DFT results

[r2SCAN+SOC] orthorhombic LuNiB4 (Pbam), r2SCAN structure, axes c < a < b: ⟨v_F⟩ = 3.96 ×10⁵ m/s
[GGA-PBEsol] B2 ScRh, r2SCAN structure: ⟨v_F⟩ = 6.91 ×10⁵ m/s
[LAK] monoclinic Rh3Te4 (C2/m), r2SCAN structure, axes b < c < a: ⟨v_F⟩ = 5.84 ×10⁵ m/s
[LAK] tetragonal LaRh2Si2 (I4/mmm), r2SCAN structure: ⟨v_F⟩ = 5.58 ×10⁵ m/s
[r2SCAN+SOC] rhombohedral Rh3Te8 (R-3), r2SCAN structure (remark: without dispersion, so weakly bound layers or chains may lie too far apart): ⟨v_F⟩ = 4.31 ×10⁵ m/s
[GGA-PBEsol] orthorhombic Mo3CoB3 (Cmcm), r2SCAN structure, axes a < b < c: ⟨v_F⟩ = 3.00 ×10⁵ m/s
[r2SCAN+SOC] hexagonal LaPdP (P63/mmc), r2SCAN structure: ⟨v_F⟩ = 4.44 ×10⁵ m/s
[r²SCAN] Sr2Pt2Cd (Immm), r2SCAN structure, axes a < b < c: ⟨v_F⟩ = 7.19 ×10⁵ m/s
[r²SCAN] cubic Mg4Rh7P6 (Im-3m), r2SCAN structure: ⟨v_F⟩ = 3.63 ×10⁵ m/s
[r²SCAN] tetragonal BaGa4 (I4/mmm), r2SCAN structure: ⟨v_F⟩ = 9.09 ×10⁵ m/s
[HSE06] Nb2CAs MAX phase, r2SCAN structure: ⟨v_F⟩ = 7.76 ×10⁵ m/s
[r2SCAN+SOC] cubic Cu2HfIn (Fm-3m), r2SCAN structure: ⟨v_F⟩ = 7.93 ×10⁵ m/s
[LAK] hexagonal Zr5Pb3Sn (P63/mcm), r2SCAN structure: ⟨v_F⟩ = 4.03 ×10⁵ m/s
[r2SCAN+SOC] monoclinic Ca2Pt2Ge (C2/c), r2SCAN structure, axes b < c < a: ⟨v_F⟩ = 4.48 ×10⁵ m/s
[r2SCAN+SOC] orthorhombic La3Pd4Si4 (Immm), r2SCAN structure, axes a < b < c: ⟨v_F⟩ = 4.11 ×10⁵ m/s
[LAK] tetragonal LaCu2Si2 (I4/mmm), r2SCAN structure: ⟨v_F⟩ = 7.85 ×10⁵ m/s
[r²SCAN] orthorhombic CaPtIn2 (Cmcm), r2SCAN structure, axes a < c < b: ⟨v_F⟩ = 7.64 ×10⁵ m/s
[r²SCAN] Sr3Hg2 (P4/mbm), r2SCAN structure (remark: a lower, magnetic state may exist): ⟨v_F⟩ = 4.13 ×10⁵ m/s
[HSE06] V2CAs (P63/mmc), r2SCAN structure: ⟨v_F⟩ = 5.06 ×10⁵ m/s
[LAK] hexagonal Ba3CrN3 (P63/m), r2SCAN structure (remark: the structure isn't fully relaxed): ⟨v_F⟩ = 3.62 ×10⁵ m/s
[HSE06] C14 Laves phase BaMg2, r2SCAN structure: ⟨v_F⟩ = 4.74 ×10⁵ m/s
[LAK] orthorhombic LaIrIn2 (Cmcm), r2SCAN structure, axes a < c < b: ⟨v_F⟩ = 5.55 ×10⁵ m/s
[GGA-PBEsol] hexagonal LuPtIn (P-62m), r2SCAN structure: ⟨v_F⟩ = 4.98 ×10⁵ m/s
[GGA-PBEsol] SrPdSi (P213), r2SCAN structure: ⟨v_F⟩ = 5.16 ×10⁵ m/s
[LAK] Cs2Cu5Se4 (Cmcm), r2SCAN structure, axes a < c < b: ⟨v_F⟩ = 2.83 ×10⁵ m/s
[HSE06] TaNiP (Pnma), r2SCAN structure, axes b < a < c: ⟨v_F⟩ = 6.02 ×10⁵ m/s
[r²SCAN] SrPd2Si2 (I4/mmm), r2SCAN structure: ⟨v_F⟩ = 6.57 ×10⁵ m/s
[r2SCAN+SOC] NbSiAs (P4/nmm), r2SCAN structure: ⟨v_F⟩ = 4.39 ×10⁵ m/s
[HSE06] hexagonal SrAg5 (P6/mmm), r2SCAN structure: ⟨v_F⟩ = 11.5 ×10⁵ m/s
[HSE06] monoclinic Ca5Au2 (C2/c), r2SCAN structure, axes b < c < a: ⟨v_F⟩ = 4.98 ×10⁵ m/s
[LAK] cubic Y4RuCd (F-43m), r2SCAN structure: ⟨v_F⟩ = 1.23 ×10⁵ m/s
[LAK] tetragonal Sc2Ni2Sn (P4/mbm), r2SCAN structure: ⟨v_F⟩ = 4.83 ×10⁵ m/s